DFT (r2SCAN) predicts that PtPdRh₆ (P4/mmm, No. 123) has a reflectance at 450 nm of 77 %, a reflectance at 550 nm of 81 %, a reflectance at 633 nm of 81 % and a reflectance at 650 nm of 81 %.
r2SCAN+rVV10 predicts that C₁₄H₁₁O₄Rb (C2/c, No. 15) has a b-axis electron effective mass of 2.4 m_0, an electron effective mass in a direction tilted 2 degrees from the c axis of 3.3 m_0 and a CB effective mass me* at 2° from the a* direction of 33 m_0.